According to SOGGA11, CuGe₂SSe₂ (P3m1) has an E_form of -0.19 eV per atom.
According to HSE06, ordered HfSSe₀.₅Te₀.₅ (Pm) (remark: doubtful: it includes the strain energy of another functional's geometry) has an E_form of -1.30 eV per atom.
According to HSE06, NiSn₂SrF₈ (P2/m) (remark: doubtful: it includes the strain energy of another functional's geometry) has an E_form of -2.65 eV per atom.
According to MACE-MPA-0 (machine-learned potential), CdCu₂GeTe₄ (P1) has an E_form of -0.16 eV per atom.
According to OFR2, Zr₂HfCo₂S₈ (C2/m) (remark: doubtful: it includes the strain energy of another functional's geometry) has an E_form of -1.23 eV per atom.
At the TPSS level, Ca₂Ge₃O₈ (C2/m) (remark: doubtful: it includes the strain energy of another functional's geometry) shows an E_form of -2.22 eV per atom.
At the AM05 level, FeMn₃Pt₄ (I4/mmm) (remark: not the ground state; doubtful: it includes the strain energy of another functional's geometry) shows an E_form of -0.20 eV per atom.
According to SevenNet-0 (machine-learned potential), Mn5Ru (Amm2) has an E_form of -0.04 eV per atom.
According to LDA, NiNbNO (P4/nmm) has an E_form of -1.13 eV per atom.
At the MS-B86bl level, BaLaFe2O5 (P4/mmm) (spins ferromagnetic) (remark: doubtful: it includes the strain energy of another functional's geometry) shows an E_form of -2.10 eV per atom.
According to PBEsol, AlCoIrMn (P4/nmm) has an E_form of -0.40 eV per atom.
According to OFR2, CrHf₄C₂N₃ (I4mm) (remark: not the ground state; doubtful: the cell isn't fully relaxed) has an E_form of -1.33 eV per atom.
At the PET-OMAD-S (machine-learned potential) level, In3Ga2N5 (C2/m) shows an E_form of 0.07 eV per atom.
At the MACE-MPA-0 (machine-learned potential) level, Al₃MnY₃Si₂ (P6̄2m) shows an E_form of -0.62 eV per atom.
According to AM05, ZrAlNi6 (P4/mmm) (remark: doubtful: it includes the strain energy of another functional's geometry) has an E_form of -0.45 eV per atom.
According to r2SCAN+rVV10, Sn₄AgAuPd₄ (Pm) has an E_form of -0.37 eV per atom.